First-principles data

[PBE0] monoclinic KCr3O8 in C2/m, spins alternating (010) planes: maximum spin magnetic moment on a single atom = 2.761 μB
[vdW-DF] rhombohedral MnSe in R-3m, -2% biaxial strain in the (0001) plane: maximum spin magnetic moment on a single atom = 4.319 μB
[PBE+U] CsMnBO3 in P213: maximum spin magnetic moment on a single atom = 4.620 μB
[HSE] Cd3MnTe4 in Pmm2: maximum spin magnetic moment on a single atom = 4.495 μB